First-principles data

| formula | case | functional | remark | core-level Co 2p3/2 binding energy (from the Fermi level, calibrated to one measured line) [eV] |
|---|---|---|---|---|
| pristine cobalt (0001) substrate | surface Co atom (bonded to H and 9 Co, and to P of the adsorbate; 0.1 Å above the adsorbate-free surface's top heavy atom; one of 2 alike) beside reacted PH3 (split into PH2 (on Co) and H (on Co)), coverage = 1.19/nm2 | r2SCAN ΔSCF on r2SCAN+rVV10 geometries | its lab check passed, but had no case like this; its calibration, in a metal, may not carry over; other products may be lower; about the mean of a spin-split line | 778.39 |
| Si-terminated bare CoSi2(111) surface (outermost trilayer Si-Co-Si) | surface Co atom (bonded to 7 Si, and to Si of the adsorbate; 0.4 Å below the adsorbate-free surface's top heavy atom) beside intact adsorbed SiH2(NMe2)2, coverage = 0.91/nm2 | PBEsol ΔSCF on r2SCAN+rVV10 geometries | its lab check passed, but had no case like this; partly dissociated, with a bond stretched by over 18%; its calibration, in a metal, may not carry over | 778.68 |